DFT results

Within r2SCAN meta-GGA, Cu12Sn3Sb (Pmm2) (under biaxial strain of +1.5% in the (001) plane) is found to have a density of electronic states g(E) within roughly 0.4 eV on either side of the Fermi level of 0.228 states/eV per atom and an average in-plane stress (tensile positive) of 1.236 GPa.
HfZrTi2S8 (Pmm2) was studied in DFT (PBEsol) (remark: doubtful: the average over energy may be far from the value at the Fermi level itself, and can even change the other way), where its density of electronic states g(E) within roughly 0.4 eV on either side of the Fermi level equals 0.186 states/eV per atom.
La2Ru6InSi3 (Pmm2) was studied in DFT (PBEsol), where its density of electronic states g(E) within roughly 0.4 eV on either side of the Fermi level equals 0.819 states/eV per atom.
W3AlC2 (P6_3/mmc) (under biaxial strain of +0.75% in the (0001) plane) was studied in DFT-LDA, where its density of electronic states g(E) within roughly 0.4 eV on either side of the Fermi level equals 0.608 states/eV per atom, its strain energy per atom equals 1.681 meV/atom and its average in-plane stress (tensile positive) equals 3.365 GPa.
Ti6Ni7Ga16 (Fm-3m) was studied in DFT (PBEsol), where its density of electronic states g(E) within roughly 0.4 eV on either side of the Fermi level equals 0.435 states/eV per atom.
Within DFT (PBEsol), Fe7CoPdNi5 (P4mm) is found to have a density of electronic states g(E) within roughly 0.4 eV on either side of the Fermi level of 0.912 states/eV per atom, a spin polarization around the Fermi energy of -33.27 % and a largest on-site spin moment of 2.658 μ_B.
HfTi2VO8 (Pmmm) (strained +1.8% in shear between [010] and [001]) was studied in DFT (PBE) (remark: doubtful), where its density of electronic states g(E) within roughly 0.4 eV on either side of the Fermi level equals 0.246 states/eV per atom and its spin polarization around the Fermi energy equals 94.55 %.
ZrTi3Nb2N6 (P4/mmm) (uniaxially strained by +4.5% along [100], zero transverse strain) was studied in DFT-LDA, where its density of electronic states g(E) within roughly 0.4 eV on either side of the Fermi level equals 0.481 states/eV per atom.